Computed values

DD-RSH-CAM with spin-orbit coupling predicts that NaBa4Lu3H6O6 (space group R-3) has a calculated excess of the smallest direct bandgap over the fundamental bandgap at the DD-RSH-CAM level of 0.07 eV.